Calculated properties

crystal	symmetry	functional	result
Sc2RuC2	P4/mbm	r²SCAN	volume per atom 11 Å3/atom
C₂GeHf₃	P6₃/mmc, hexagonal	r²SCAN	volume per atom 15 Å3/atom
YSnOSe2	P4/nmm	r2SCAN+rVV10	per-atom electron population of the occupied O(2p) states 4.9; EF-referenced center of mass of the occupied O 2p partial DOS -3.34 eV; per-atom electron population of the occupied Se(4p) states 4.5; EF-referenced center of mass of the occupied Se 4p partial DOS -2.68 eV
AmO₇Ta₂	C2/m, monoclinic	r²SCAN	onset of opposite-spin states below the top of the valence band 0.52 eV; opposite-spin CBM relative to the overall CBM 2.17 eV